DFT results

| formula | space group | method | result |
|---|---|---|---|
| MnH2CPO6 | C2/m, monoclinic | r2SCAN+U | ⟨μ_spin(Mn)⟩ including induced moments 5 μB |
| AlGeI | Cmcm | r2SCAN+rVV10 | unsigned quadrupole coupling constant (QCC) of Ge 34.7 MHz; frequency of the uppermost Ge NQR line 5.56 MHz; EFG tensor eigenvalue V_zz for I -40.0 ×10²¹ V/m²; EFG asymmetry parameter η at the I site 0.32; unsigned quadrupole coupling constant (QCC) of I 666 MHz; frequency of the uppermost I NQR line 196 MHz |
| TlIrP2S7 | C2, monoclinic | r²SCAN | volume 23.8 Å³ per atom |
| SrY2Si6 | P6/mmm, hexagonal | r²SCAN | interband imaginary permittivity ε″ at 0.5 eV 80; interband imaginary permittivity ε″ at 0.75 eV 56; interband imaginary permittivity ε″ at 1 eV 48; interband imaginary permittivity ε″ at 1.25 eV 41; interband imaginary permittivity ε″ at 1.5 eV 32; interband imaginary permittivity ε″ at 2 eV 15 |